Formula & Case & Functional & Remark & Shift of the vacuum level from the unmodified surface (against the potential deep in the slab) [eV] \\
\hline
HBr/GaN(10-10) (3.0 molecules nm⁻² adsorbed on the clean surface) & A = 0.99 nm² per surface cell & RPBE//r2SCAN+rVV10 & - & 1.02 \\
GaAs(110) + 17.7 O/nm² (adsorbed on the bare surface) & A = 1.35 nm² per surface cell & rev-vdW-DF2//r2SCAN+rVV10 & a rebuilt layer, which a real surface needn't reach; r2SCAN+rVV10 missed its lab check on level shifts & 0.21 \\
β-Si3N4(0001) with 6.0 OH and 6.0 NH per nm², after adsorbing 2.7 HF per nm² & 1.50 nm² cell & RPBE//r2SCAN+rVV10 & a rebuilt layer, which a real surface needn't reach; the starting surface has a lower form & -1.12 \\
fluorinated MgO(111), 13.1/nm² bridging F, 8.7/nm² adsorbed HF & A = 0.92 nm² per surface cell & HSE06//r2SCAN+rVV10 & a rebuilt layer, which a real surface needn't reach & -1.45 \\
tetragonal SrTiO3(001) with a TiO2 top layer, initially bare, after 2.5 HCl per nm² are adsorbed & A = 1.21 nm² per surface cell & RPBE//r2SCAN+rVV10 & - & 1.33 \\
initially bare 4H-SiC(11-20), after adsorbing 7.5 I per nm² & 1.07 nm² cell & HSE06//r2SCAN+rVV10 & r2SCAN+rVV10 missed its lab check on level shifts & -0.17 \\
asymmetric-dimer Si0.5Ge0.5(100)-p(2×2) dosed from the pristine state to 6.5 adsorbed H per nm² & A = 1.23 nm² per surface cell & HSE06//r2SCAN+rVV10 & one random arrangement of the alloy; r2SCAN+rVV10 missed its lab check on level shifts & -0.27 \\
rearranged F-bearing amorphous Al2O3 surface in which 5.4 O atoms per nm² have each been replaced by 2 F & A = 1.11 nm² per surface cell & HSE06//r2SCAN+rVV10 & a rebuilt layer, which a real surface needn't reach; one patch of a glass that a learned potential made & -0.60 \\
InP(110) + 16.3 Br/nm² (adsorbed on the bare surface) & A = 1.47 nm² per surface cell & RPBE//r2SCAN+rVV10 & a lower structure may exist; a rebuilt layer, which a real surface needn't reach; r2SCAN+rVV10 missed its lab check on level shifts & 1.38 \\
AlN(0001) with three F for every four top Al atoms, after adsorption of 1.0 HF per nm² & A = 1.00 nm² per surface cell & r2SCAN+rVV10 & a rebuilt layer, which a real surface needn't reach; the polar slab has an unscreened field & 0.59 \\
hexagonal La2O3(0001) surface, bare to begin with, after 5.8 O per nm² were each replaced by 2 F & A = 1.20 nm² per surface cell & HSE06//r2SCAN+rVV10 & a rebuilt layer, which a real surface needn't reach; the slab may be too thin & -0.34 \\
initially clean m-WO3(001) with an adsorbed HBr density of 1.8 × 10¹⁴ cm⁻² & A = 1.08 nm² per surface cell & HSE06//r2SCAN+rVV10 & - & -0.01 \\